{"formula": "HfFe₂LuO₆", "sg": "P2₁, No. 4", "xc": "r2SCAN+U", "calculated band-gap energy [eV]": 1.85}
{"formula": "Al₂Ni₃O₈", "sg": "C2/m, No. 12", "xc": "r2SCAN+U", "magnetic moment per atom [μB/atom]": 0.15}
{"formula": "indium monoiodide", "sg": "Fm3̄m, No. 225", "xc": "r²SCAN", "magnetic moment per atom [μB/atom]": 0.00}
{"formula": "LaTlBr₆", "sg": "R3, No. 146", "xc": "r2SCAN+rVV10", "mean atomic volume [Å³ per atom]": 34.9}
{"formula": "Au₄Mn₂La", "sg": "I4/mmm, No. 139", "xc": "r²SCAN", "site magnetic moment (max.) [μ_B]": 4.20, "magnetic polarization J [T]": 0.00, "modulus of the electron spin polarization P(E_F) [%]": 0.0, "energy gain of the FM state over the most stable alternative spin configuration [meV per magnetic atom]": -159}
{"formula": "Co₄Sr₃BaO₁₂", "sg": "P1̄, No. 2", "xc": "r2SCAN+U", "first-stage gravimetric O₂ release capacity [%]": 1.9}
{"formula": "V₄LiO₈", "sg": "I4̄m2, No. 119", "xc": "r2SCAN+U", "formation energy [eV atom⁻¹]": -2.41}
{"formula": "Heusler ScPd2Al", "sg": "Fm-3m", "xc": "r²SCAN", "formation energy [eV atom⁻¹]": -0.97}